Computed values

r2SCAN meta-GGA gives Y₃Zn₄Si₄ (space group Immm) an average imaginary part of the interband relative permittivity (800–2500 nm) of 20.
r2SCAN+rVV10 predicts that Ba₈IrPt₃ (space group R3̄m) has an average imaginary part of the interband relative permittivity (800–2500 nm) of 17.
r2SCAN meta-GGA predicts that AgGa6Al2 (space group P-6m2) has an average imaginary part of the interband relative permittivity (800–2500 nm) of 98.
r2SCAN meta-GGA predicts that Zr2Si2SeS (space group P4mm) has an average imaginary part of the interband relative permittivity (800–2500 nm) of 18.